Calculated properties

formula  system  method  remark  initial-state In 1s binding-energy shift (relative to its element's mean in the defect-free film) [eV]  initial-state In 1s binding-energy shift (relative to the same atom without the defect) [eV]
non-crystalline In–Ga–Zn oxide with [In]:[Ga]:[Zn] = 4:1:1  In atom (neighbours O at 2.05, 2.05, 2.23 and 2.32 Å; H at 1.86 Å; nearest metal In at 3.14 Å; 1.86 Å from the defect) at an O vacancy holding two H (charge +2; as one H on metal and a hydroxyl; the missing O was bonded to 4 In; nearest metals In at 2.1 Å, In at 2.2 Å, In at 2.3 Å, In at 2.7 Å and In at 3.6 Å)  DFT-r2SCAN  not checked against measurements; a learned potential made the glass; includes a lasting rearrangement of the glass; without the cell's charged background, about 0.2 eV higher per unit of positive charge; with the core hole its sign may differ  0.65  0.31
non-crystalline In–Ga–Zn oxide with [In]:[Ga]:[Zn] = 3:1:1  In atom (bonded to 6 O; 2.84 Å from the defect) at interstitial H (charge -1; as a hydroxyl; nearest metals Zn at 2.3 Å, Zn at 2.5 Å, In at 2.5 Å, In at 2.8 Å and Ga at 3.0 Å)  DFT-r2SCAN  not checked against measurements; a learned potential made the glass; metals trap two of the electrons, and in HSE06 such forms are almost never as stable as charge +1; includes a lasting rearrangement of the glass; without the cell's charged background, about 0.2 eV higher per unit of positive charge; with the core hole its sign may differ  0.66  0.07
amorphous phase of InGaZnO₄ (270 K/ps quench)  In atom (neighbours O at 2.06, 2.07, 2.28, 2.29 and 2.40 Å; nearest metal Ga at 3.21 Å; 1.85 Å from the defect) at an O vacancy (charge +2; the missing O was bonded to 1 In, 1 Ga and 1 Zn; nearest metals In at 1.9 Å, Zn at 2.0 Å, Ga at 2.5 Å, Ga at 3.1 Å and Ga at 3.3 Å)  DFT-r2SCAN  not checked against measurements; a learned potential made the glass; without the cell's charged background, about 0.2 eV higher per unit of positive charge; with the core hole its sign may differ  0.48  0.74
non-crystalline In–Ga–Zn oxide with [In]:[Ga]:[Zn] = 2:2:1  In atom (neighbours O at 2.02, 2.09, 2.21, 2.30, 2.32 and 2.34 Å; nearest metal Ga at 3.04 Å; 2.71 Å from the defect) at interstitial H (charge +1; as a hydroxyl; nearest metals In at 2.3 Å, In at 2.6 Å, In at 2.7 Å, In at 2.7 Å and Ga at 3.0 Å)  DFT-r2SCAN  not checked against measurements; a learned potential made the glass; includes a lasting rearrangement of the glass; without the cell's charged background, about 0.2 eV higher per unit of positive charge; with the core hole its sign may differ  0.09  0.35